- Rb₂HgO₂ (I4/mmm, No. 139): HSE calculated widest gap near the Fermi level 3.599 eV, calculated gap between filled and empty levels 3.599 eV
- CaZn4Al2 (I4/mmm), (101) surface, 8.2 Å film: r2SCAN+D3(BJ)-ATM work function 4.5 eV
- Ca₂Ni (Cmcm, No. 63), (001) surface plane, 9.9 Å film: LDA calculated band gap 0.0 eV
- HfTiMoCu (P4mm, No. 99), (110) surface plane, 9.1 Å film: r²SCAN surface energy 2.1 J/m2
- Ga2SSeTe (Cm), (010) surface, 3.9 Å film: HISS calculated smallest direct gap 3.284 eV
- Mg2ZrTi (P4mm), (110) surface, 4.2 Å film: r²SCAN calculated band gap 0.0 eV
- ZrTaSi, (001) film, about 7 Å thick (on the ordered crystal's own axes): HSE03+SOC calculated band gap 0.0 eV
- FrAuSe (Cmcm, No. 63), (100) surface plane, 3.6 Å film: sX-LDA electron affinity 2.6 eV